Simulation summary

r2SCAN run on Ca3Ag3As2Sb (P-62m), (10-10) slab, film 12.5 angstroms in thickness finished: mean distance to the nearest neighbour = 2.794 Å, distance between the film's outermost nuclei = 11.55 Å, shortest distance between two atoms = 2.601 Å
r2SCAN run on Po (Pm-3m), (111) surface, 11.4 Å film finished: mean distance to the nearest neighbour = 3.255 Å, distance between the film's outermost nuclei = 9.729 Å, shortest distance between two atoms = 3.254 Å
PBEsol run on Al2BPAs2 (P3m1), (11-20) slab, film 7.5 angstroms in thickness finished: mean distance to the nearest neighbour = 2.205 Å, distance between the film's outermost nuclei = 6.631 Å, shortest distance between two atoms = 1.955 Å
r2SCAN run on Hf4ZnInC2 (P-6m2), (11-20) slab, film 8.2 angstroms in thickness finished: mean distance to the nearest neighbour = 2.329 Å, distance between the film's outermost nuclei = 6.517 Å, shortest distance between two atoms = 2.125 Å
r2SCAN run on Sc3AgIn2 (P-3m1), (10-10) slab, film 8.5 angstroms in thickness finished: mean distance to the nearest neighbour = 2.916 Å, distance between the film's outermost nuclei = 6.975 Å, shortest distance between two atoms = 2.757 Å
r2SCAN run on Sc2AuAl3 (P6_3/mmc), (10-10) slab, film 13.9 angstroms in thickness finished: mean distance to the nearest neighbour = 2.762 Å, distance between the film's outermost nuclei = 12.74 Å, shortest distance between two atoms = 2.504 Å
r2SCAN run on Hf2GaN (R-3m), (11-20) surface, 7.9 Å film finished: mean distance to the nearest neighbour = 2.321 Å, distance between the film's outermost nuclei = 6.387 Å, shortest distance between two atoms = 2.114 Å
r2SCAN run on In3Ga2Te5 (I4/mmm), (110) slab, film 9.1 angstroms in thickness finished: mean distance to the nearest neighbour = 2.992 Å, distance between the film's outermost nuclei = 6.516 Å, shortest distance between two atoms = 2.894 Å
HSE06 run on Cs2UO4 (I4/mmm), (100) slab, film 6.5 angstroms in thickness finished: mean distance to the nearest neighbour = 2.280 Å, distance between the film's outermost nuclei = 4.464 Å, shortest distance between two atoms = 1.833 Å
r2SCAN run on Sc2WBiO8 (Cmmm), (010) slab, film 3.4 angstroms in thickness finished: mean distance to the nearest neighbour = 1.993 Å, distance between the film's outermost nuclei = 2.570 Å, shortest distance between two atoms = 1.894 Å
r2SCAN run on W5Mo4 (C2/m), (100) surface, 18.9 Å film finished: mean distance to the nearest neighbour = 2.687 Å, distance between the film's outermost nuclei = 17.05 Å, shortest distance between two atoms = 2.596 Å
PBEsol run on Mg5Zr4, (101) film, about 8 Å thick ({103} on the underlying tetragonal axes), with In for the outermost Mg finished: mean distance to the nearest neighbour = 2.936 Å, height between the outermost atoms = 5.479 Å, distance from a replaced site to the nearest atom of the rest of the film = 2.929 Å